Calculated properties

ordered Sc0.5Al0.25Ga0.25N (C2/m)
functional: DFT (LDA)
cell volume per atom: 9.8 Å3/atom

ZrRh2Li (P4/mmm), +3.6% shear strain between [110] and [001]
functional: MACE-MPA-0 (machine-learned potential)
remark: without LO-TO splitting
highest Γ-point phonon frequency: 417 cm-1